Na₂UW₂O₁₀ (P1̄, no. 2) by HSE06 -> theoretical least direct gap 4.13 eV
CaMgGeO4 (Pnma) by HSE06 -> least vertical distance from the electrons' band to the next, near its edge, in HSE06, up to 5 eV 1.20 eV
Sr₇Mg₁₆PdP₁₆ (Cm, no. 8) by r2SCANh (remark: the magnetic order is undecided) -> largest atomic moment 0.57 μB, magnetisation 0.00 T
Zr3TeCl7 (P3m1) by r2SCAN+rVV10 -> volume 27.7 Å³/atom
ScAl(BO₃)₂ (R3̄, no. 148) by HSE06 -> net magnetic moment 0.00 μB/atom
CdO (Fm3̄m, no. 225), neutral Cd vacancy, Cd-rich by r²SCAN -> formation energy 4.45 eV
CaNi₅Zn₇ (Imm2, no. 44) by r²SCAN -> density 7.48 g/cm³, energy above competing phases 31 meV/atom, cohesive energy 2.99 eV/atom, states at Fermi level 0.38 per eV per atom
ErBi15Nb16O64 (P1) by r²SCAN -> volume 13.7 Å³/atom
P₄Se₄ (P2₁/c, no. 14) by r2SCAN+rVV10 -> volume 25.0 Å³/atom
Mn₃Al₄ (I4/mmm, no. 139), no spin by r²SCAN -> density 5.21 g/cm³, cohesive energy 3.47 eV/atom, states at Fermi level 1.014 per eV per atom
Cd₃Se₂S (Cc, no. 9) by r2SCANh -> theoretical least direct gap 1.71 eV, density 5.30 g/cm³, energy above competing phases 4 meV/atom
MgIn₂Te₄ (I4̄, no. 82) by an optimally tuned hybrid (PBE-based, with a spin-orbit correction) -> theoretical excess of the least direct gap over the band gap, by the optimally tuned hybrid 0.00 eV
Gd₅Ru₂O₁₂ (C2/m, no. 12) by r²SCAN -> largest atomic moment 6.87 μB, magnetisation 0.00 T, lead of parallel spins over the best other order -11 meV per magnetic atom
Sn2As2Te5 (P-3m1) by r2SCAN+rVV10 -> elongation of the equilibrium shape 1, flatness of the equilibrium shape 1.93, share of the equilibrium shape on its main form of face 46 %, mean surface energy of the equilibrium shape 0.27 J/m², formation energy of a 5 nm particle -0.029 eV per atom, sphericity of the equilibrium shape 0.85
Sc₂Fe₃Ir (P6₃/mmc, no. 194) by r²SCAN -> density 8.19 g/cm³, energy above competing phases 40 meV/atom, cohesive energy 5.30 eV/atom, states at Fermi level 0.55 per eV per atom
β-V₂N(101̄1) by r²SCAN -> work function 3.38 eV
BaMg2Pt (Cmcm) by r²SCAN -> net magnetic moment 0.00 μB/atom
Mg₁₈Zn₁₇SnSe₁₈S₁₈(112̄0) (P3m1, no. 156) by r²SCAN -> surface energy 0.49 J/m2
Ta₅₄N (P4̄m2, no. 115), no spin by r²SCAN -> formation energy -0.03 eV/atom
Li₃MnCr₂O₆ (P1̄, no. 2) by r2SCAN+U -> volume 8.9 Å³/atom
YAg₆Zn₆ (Immm, no. 71) by r²SCAN -> formation energy -0.17 eV/atom
KV3O8 (P21/m) by r2SCAN+rVV10 -> formation energy -2.56 eV/atom
ErInO3 (P63cm) by HSE06 (remark: 4f levels left out) -> theoretical band gap 3.48 eV
Pd₈IrSe₁₅ (P1, no. 1) by r2SCAN+rVV10 -> density 7.82 g/cm³, energy above competing phases 128 meV/atom, cohesive energy 3.71 eV/atom, states at Fermi level 0.43 per eV per atom